First-principles data

* baddeleyite-type hafnia, pair made of La incorporated on the Hf sublattice and C incorporated on the O sublattice, charge +2, spin 1/2, on the O site with 3 Hf at a mean 2.08 Å, about C1 symmetry, nucleus: Hf with 7 O at 2.04 to 2.26 Å and 1 C at 2.47 Å, 2.47 Å from the atom with the most spin: r²SCAN on HSE06 geometries net spin on the atom (in its Voronoi cell) 0.035 electrons